DFT results

r2SCAN (VASP, relaxed, k points: 4) predicts that B for Si in plane 4 (site 1, with 4 Si as neighbours) at a contact of amorphous Ti0.50Si0.50 on Si, sample 26 has a ΔE_seg (bulk reference) of -0.758 eV, a Φ_Bn shift of 0.543 eV and a V_doped − V_undoped of -11.7 Å³.
r2SCAN (VASP, relaxed) gives a-Ni0.50(Si,Ge)0.50/Si0.5Ge0.5 contact sample #4 with Si-site P (plane 2, site #4, neighbors 1 × Ni, 2 × Ge, 2 × Si) a ΔE_seg (bulk reference) of -1.07 eV, a Φ_Bn shift of -0.155 eV and a V_doped − V_undoped of 0.0116 Å³.
r2SCAN (VASP, relaxed) predicts that the gallium dopant replacing silicon at film site 1, next to 6 Ti and 2 Si atoms, in sample 11 of an amorphous Ti0.50Si0.50 contact to silicon has a ΔE_seg (bulk reference) of -0.798 eV, a Φ_Bn shift of 0.0173 eV and a V_doped − V_undoped of 0.745 Å³.
HSE06 + SOC gives In for Si in plane 1 (site 2, with 1 Ti, 1 Ge and 3 Si as neighbours) at a contact of amorphous Ti0.50(Si,Ge)0.50 on Si0.5Ge0.5, wide sample 9 a ΔE_seg (bulk reference) of -1.20 eV and a Φ_Bn shift of 0.0112 eV.
PET-MAD (a learned potential, unrelaxed) predicts that S in a void of the film (site 1, with 3 Ti and 5 Ge as neighbours) at a contact of amorphous Ti0.50Ge0.50 on Ge, sample 2 has a ΔE_seg (bulk reference) of 0.0243 eV.
r2SCAN (our DFT code, unrelaxed) gives Se for Si in plane 2 (site 1, with 1 Ti and 4 Si as neighbours) at a contact of amorphous Ti0.50Si0.50 on Si, sample 3 a ΔE_seg (bulk reference) of -0.477 eV and a Φ_Bn shift of -0.00253 eV.
r2SCAN (VASP, relaxed) gives S substituting for Si in atomic layer 1 of the interface between amorphous Ti0.50Si0.50 and Si (site 2, coordinated by 2 Ti and 3 Si, sample 6) a ΔE_seg (bulk reference) of -2.03 eV, a Φ_Bn shift of -0.0682 eV and a V_doped − V_undoped of -2.97 Å³.
PET-MAD (a learned potential, unrelaxed) predicts that In for Si in plane 2 (site 1, with 1 Ti and 4 Si as neighbours) at a contact of amorphous Ti0.50Si0.50 on Si, sample 3 has a ΔE_seg (bulk reference) of -0.568 eV.
PET-MAD (a learned potential, unrelaxed) predicts that Se in a void of the film (site 1, with 2 Ti, 3 Ge and 2 Si as neighbours) at a contact of amorphous Ti0.50(Si,Ge)0.50 on Si0.5Ge0.5, sample 21 has a ΔE_seg (bulk reference) of -0.417 eV.
HSE06 + SOC gives the phosphorus dopant replacing germanium at site 3 of atomic plane 4 (coordinated by 1 Ge and 3 Si) at the interface between Si0.5Ge0.5 and amorphous Ti0.50(Si,Ge)0.50, sample 6 a ΔE_seg (bulk reference) of -0.724 eV and a Φ_Bn shift of -0.639 eV.
PET-MAD (a learned potential, unrelaxed) predicts that B_Ge on the film side of the a-Ti0.50(Si,Ge)0.50/Si0.5Ge0.5 contact (wide sample 3, site 3, neighbors: 4 Ti + 3 Si) has a ΔE_seg (bulk reference) of -0.596 eV.
r2SCAN (VASP, relaxed) gives sample 24 of the a-Ti0.50(Si,Ge)0.50/Si0.5Ge0.5 contact stack with S in place of Si in the amorphous layer (site 2, coordination shell of 4 Ti, 1 Ge and 3 Si) a ΔE_seg (bulk reference) of -1.95 eV, a Φ_Bn shift of 0.0374 eV and a V_doped − V_undoped of 7.50 Å³.
r2SCAN (VASP, relaxed) predicts that Al for Si in plane 3 (site 4, with 1 Ti and 4 Si as neighbours) at a contact of amorphous Ti0.50Si0.50 on Si, sample 1 has a ΔE_seg (bulk reference) of -1.25 eV, a Φ_Bn shift of 0.325 eV and a V_doped − V_undoped of 2.62 Å³.
HSE06 (VASP, unrelaxed) predicts that P_Si at the a-Ti0.50Si0.50/Si contact (plane 5, site 3, 4 Si neighbours, wide sample 3) has a ΔE_seg (bulk reference) of -0.353 eV and a Φ_Bn shift of -0.383 eV.
PET-MAD (a learned potential, unrelaxed) gives Ga for Si in plane 4 (site 1, with 1 Ge and 3 Si as neighbours) at a contact of amorphous Ti0.33(Si,Ge)0.67 on Si0.5Ge0.5, sample 2 a ΔE_seg (bulk reference) of 0.136 eV.
r2SCAN (VASP, relaxed) gives the selenium dopant replacing germanium at film site 2, next to 3 Ti and 2 Ge atoms, in sample 1 of an amorphous Ti0.50Ge0.50 contact to germanium a ΔE_seg (bulk reference) of -2.73 eV, a Φ_Bn shift of -0.0633 eV and a V_doped − V_undoped of 0.266 Å³.